Calculated properties

At the PBEsol ΔSCF on r2SCAN+rVV10 geometries level, a surface O atom (bonded to 2 La, and to Ti of the adsorbate; 0.1 Å below the adsorbate-free surface's top heavy atom) beside the adsorbed product of the step O-H* + Ti(NMe2)4 → O-Ti(NMe2)3* + HNMe2 on (0001) face of hexagonal-phase La2O3 after hydroxylation, with OH at an areal density of 10.0 nm⁻² (adsorbate coverage of 0.83 per nm²) (remark: its lab check passed, but had no case like this; one of several forms of this termination; the surface is metastable, as it has a lower form; the substrate's O line converged slowly; the product may have lower forms; a little less sure, as it converged slowly) shows an O 1s binding energy shift relative to the substrate peak of 0.69 eV.